Computed values

CHf4Mg2N (P-3m1), using the Mg2Ti4CN cell parameters by PBEsol -> 300 K lattice-scattering resistivity in the basal plane 24.11 μΩ-cm, c-axis electron-phonon resistivity at room temperature 45.46 μΩ-cm, EPC constant λ 0.340, electron mean free path (EMFP) at room temperature 4.954 nm
Ru6TaW (P4/mmm) by r2SCAN -> 300 K lattice-scattering resistivity in the basal plane 12.84 μΩ-cm, c-axis electron-phonon resistivity at room temperature 15.13 μΩ-cm, EPC constant λ 0.716, electron mean free path (EMFP) at room temperature 5.854 nm